{"formula": "WIr5Al4", "sg": "P4/mmm", "xc": "r2SCAN", "average volume per atom [Å3/atom]": 14}
{"formula": "HgZn4Te5", "sg": "R3m", "xc": "PET-MAD-S 1.6 (machine-learned potential)", "average volume per atom [Å3/atom]": 30}
{"formula": "Ag3Cd", "sg": "#62", "xc": "r2SCAN", "average volume per atom [Å3/atom]": 18}
{"formula": "RbPrCdSe3", "sg": "Cmcm", "xc": "MACE-MPA-0 (machine-learned potential)", "average volume per atom [Å3/atom]": 33}
{"formula": "germanium diselenide (GeSe2)", "sg": "#122", "case": "at 6 GPa", "xc": "PET-MAD-S 1.6 (machine-learned potential)", "average volume per atom [Å3/atom]": 23}
{"formula": "GeHfN2O", "sg": "#9", "case": "-0.5% biaxial strain in the (001) plane", "xc": "r2SCAN", "average volume per atom [Å3/atom]": 17}
{"formula": "CoPd3Ti8", "sg": "#123", "case": "+3% biaxial strain in the (110) plane", "xc": "MACE-MPA-0 (machine-learned potential)", "average volume per atom [Å3/atom]": 16}
{"formula": "Ir8Mg", "sg": "#139", "xc": "PBEsol", "average volume per atom [Å3/atom]": 14}